DFT results

| crystal | symmetry | method | remark | bulk modulus K [GPa] |
|---|---|---|---|---|
| Mo1 O2 Y2 | I4/mmm | hybrid DFT (HSE06) | not the ground state | 81 |
| Ca2ZnPAs | Cmc21 | MACE-MPA-0 (machine-learned potential) | - | 52 |